GGA-PBEsol predicts that Ti2SiGe (Pmmm) (+0.8% uniaxial strain along [100]) has a longest distance from Ti to its first shell of neighbours of 2.866 Å and a mean transverse strain of -0.371 %.
AM05 gives TiAg (P-6m2) a density of states within about 0.2 eV of the Fermi level of 1.307 states/eV per atom and a mean Fermi velocity of 2.662 10⁵ m/s.
vdW-DF-cx predicts that 1T-platinum(IV) selenide (under biaxial strain of +2% in the (0001) plane, other dimensions fixed) has a lowest optical phonon at the zone centre (negative if imaginary) of 156.5 cm⁻¹.
GW (G0W0 from PBE) gives CdZnS$_2$ (P-4m2) a calculated band gap of 2.41 eV.
LDA predicts that InSbSTe$_2$ (R3m) has a lowest optical phonon at the zone centre (negative if imaginary) of 56.65 cm⁻¹.
MACE-MPA-0 (machine-learned potential) gives Mg2Co3Ni3C2 (P-4m2) a volume of 10.9 Å³ per atom.
r2SCAN+rVV10 predicts that D022 VAl3 (I4/mmm) (remark: doubtful) has a density of states within about 0.2 eV of the Fermi level of 0.163 states/eV per atom.
GGA-PBE gives NiAs-type titanium monosulphide (remark: without LO-TO splitting) a top optical phonon of 343 cm⁻¹.
r²SCAN gives PtPdSi$_2$ (Pmn2$_1$) (under biaxial strain of +2% in the (010) plane, other dimensions fixed) a density of states within about 0.2 eV of the Fermi level of 0.268 states/eV per atom and a mean in-plane stress, positive in tension of 7.303 GPa.
r²SCAN predicts that Sc$_4$Se$_3$S (Pm-3m) has a bulk modulus of 92 GPa.
vdW-DF-cx predicts that MgZnO$_2$ (P3m1) has an energy relative to the Cm structure of 1.98 meV/atom.
GGA-PBEsol predicts that GaAl$_2$B$_3$N$_6$ (P3m1) has a hole mass (harmonic mean over directions) of 0.703 m_e.